Simulation summary

Ag2HgGeTe4 (space group I-4) by HSE06 → theoretical VBM–CBM gap 0.55 eV
Tl2Cu2GeSe4 (space group Ibam) by HSE06 → theoretical VBM–CBM gap 0.56 eV
Ca3AsP2 (space group P-62m) by G0W0 with spin-orbit coupling → theoretical VBM–CBM gap 1.23 eV
SrBiO3 (space group P21/c) by r2SCAN+rVV10 → theoretical VBM–CBM gap 0.71 eV
YGaS3 (space group Ama2) by r2SCAN+rVV10 → theoretical VBM–CBM gap 2.21 eV
ScInTe3 (space group C2/m) by G0W0 with spin-orbit coupling → theoretical VBM–CBM gap 0.91 eV
InSiTe3 (space group P63/mcm) by r2SCAN+rVV10 → theoretical VBM–CBM gap 0.89 eV
BiInS (space group C2/m) by G0W0 with spin-orbit coupling → theoretical VBM–CBM gap 0.65 eV
CuGaGeS4 (space group I-4) by HSE06 → theoretical VBM–CBM gap 2.88 eV
Pr17Dy6LuO36 (space group P1) by HSE06 (remark: 4f levels left out) → theoretical VBM–CBM gap 5.36 eV
BaCa2V2O8 (space group R-3) by HSE06 → theoretical VBM–CBM gap 5.39 eV
wurtzite-kesterite CZGS by HSE06 → theoretical VBM–CBM gap 2.05 eV [measured: Cu2ZnGeS4 (wurtz-stannite, Pmn21): band gap = 2.25 eV (direct)]